Calculated properties

Crystal & Space group & System & Theory & Remark & Result \\
\hline
FeB-type HfSi & Pnma & - & r2SCAN meta-GGA & - & density of electronic states g(E) within roughly 0.2 eV on either side of the Fermi level 0.208 states/eV per atom \\
NbSnS₂Se₂ & Cm & 2D slab, 1-layer slab & PW91 & - & density of electronic states g(E) within roughly 0.2 eV on either side of the Fermi level 0.436 states/eV per atom \\
HfWTe₈ & P422 & - & RPBE & - & density of electronic states g(E) within roughly 0.2 eV on either side of the Fermi level 0.335 states/eV per atom \\
SnGe₂ & P-3m1 & - & DFT (PBEsol) & - & density of electronic states g(E) within roughly 0.2 eV on either side of the Fermi level 0.157 states/eV per atom \\
Cu₃Pt(111) surface & Pm-3m & d_slab = 6.5 Å & PW91 & doubtful & density of electronic states g(E) within roughly 0.2 eV on either side of the Fermi level 0.349 states/eV per atom \\
Ni₃Sn₄(001) surface & C2/m & d_slab = 10.2 Å & DFT-LDA & - & density of electronic states g(E) within roughly 0.2 eV on either side of the Fermi level 0.635 states/eV per atom \\
Pd & - & (001)-cut slab, t ≈ 10 Å, outermost Pd atoms replaced with Pt & DFT (PBEsol) & - & density of electronic states g(E) within roughly 0.2 eV on either side of the Fermi level 2.157 states/eV per atom \\
corundum-type Ti2O3 & R-3c & (0001) surface, 4.7 Å film & DFT-LDA & - & density of electronic states g(E) within roughly 0.2 eV on either side of the Fermi level 0.644 states/eV per atom \\
marcasite FeTe₂(010) surface & Pnnm & d_slab = 18.8 Å & DFT-LDA & doubtful & density of electronic states g(E) within roughly 0.2 eV on either side of the Fermi level 0.668 states/eV per atom \\
Cu & - & (111)-cut slab, thickness ≈ 10 Å & PW91 & - & density of electronic states g(E) within roughly 0.2 eV on either side of the Fermi level 0.316 states/eV per atom \\
InAl₃As₄ & I4/mmm & - & DFT-LDA & - & density of electronic states g(E) within roughly 0.2 eV on either side of the Fermi level 0.490 states/eV per atom \\
L12 MnPt₃(111) surface & Pm-3m & d_slab = 6.7 Å & DFT-LDA & - & density of electronic states g(E) within roughly 0.2 eV on either side of the Fermi level 1.225 states/eV per atom; spin polarization around the Fermi energy 16.53 %; maximum atom-resolved spin moment 3.654 Bohr magnetons \\
BiTaSe₄ & Cm & 2D slab, 1-layer slab & PBE+D3(BJ) & - & density of electronic states g(E) within roughly 0.2 eV on either side of the Fermi level 0.272 states/eV per atom \\
B2 AlRu(110) surface & Pm-3m & d_slab = 8.5 Å & r2SCAN meta-GGA & - & density of electronic states g(E) within roughly 0.2 eV on either side of the Fermi level 0.821 states/eV per atom \\
MgYRu(010) surface & Cmcm & d_slab = 9.1 Å & DFT (PBEsol) & - & density of electronic states g(E) within roughly 0.2 eV on either side of the Fermi level 1.052 states/eV per atom \\
AgCuIn₄(100) surface & I422 & d_slab = 13.8 Å & DFT (PBE) & - & density of electronic states g(E) within roughly 0.2 eV on either side of the Fermi level 0.453 states/eV per atom \\
Hf2CSi & Pmn21 & - & r2SCAN meta-GGA & - & density of electronic states g(E) within roughly 0.2 eV on either side of the Fermi level 0.411 states/eV per atom \\
Pt₂SeTe₃(010) surface & Cm & d_slab = 4.0 Å & DFT (PBE) & - & density of electronic states g(E) within roughly 0.2 eV on either side of the Fermi level 0.671 states/eV per atom \\
Cu₂TlSe₂ & I4/mmm & - & DFT (PBE) & - & density of electronic states g(E) within roughly 0.2 eV on either side of the Fermi level 0.441 states/eV per atom \\
V₂CP MAX phase & - & - & WC & - & density of electronic states g(E) within roughly 0.2 eV on either side of the Fermi level 0.432 states/eV per atom \\
InGaSb₂(010) surface & Cm & d_slab = 14.1 Å & DFT (PBEsol) & - & density of electronic states g(E) within roughly 0.2 eV on either side of the Fermi level 0.415 states/eV per atom \\
MnFeNi2 & I-4m2 & - & DFT (PBEsol) & - & density of electronic states g(E) within roughly 0.2 eV on either side of the Fermi level 0.722 states/eV per atom; mean Fermi velocity ⟨v_F⟩ 3.079 10⁵ m/s; spin polarization around the Fermi energy -29.02 %; maximum atom-resolved spin moment 3.171 Bohr magnetons \\
Ti(001) surface & Fm-3m & d_slab = 18.3 Å & r2SCAN meta-GGA & - & density of electronic states g(E) within roughly 0.2 eV on either side of the Fermi level 1.799 states/eV per atom \\
Li₂PdIn & F-43m & - & DFT-LDA & - & density of electronic states g(E) within roughly 0.2 eV on either side of the Fermi level 0.360 states/eV per atom; mean Fermi velocity ⟨v_F⟩ 9.023 10⁵ m/s \\